Simulation summary

## InGaZnO4 in the amorphous phase, O atom (neighbours Ga at 1.84 Å (which has 4 O), In at 2.06 Å (4 O), In at 2.22 Å (6 O); 2.46 Å from the defect) at an O vacancy (charge +2; the missing O was bonded to 2 In and 1 Ga; nearest metals Ga at 2.1 Å, In at 2.5 Å, In at 2.5 Å, Ga at 2.6 Å and Ga at 3.3 Å), convolved with a 1 eV broadening function, energies calibrated on the observed peak of ZnO
LAK with a full core hole on r²SCAN geometries results
remark: such values missed their lab check; a learned potential made the glass
oxygen K-edge photoabsorption onset (defined by σ reaching 0.25 Mb): 531.58 eV
absorption-weighted mean photon energy ⟨E⟩ at the O K edge from 528 to 548 eV: 538.10 eV
photon energy of the 1st of 2 absorption maxima at the oxygen K edge: 535.5 eV
O K-edge XAS peak position (peak 2 of 2): 540.3 eV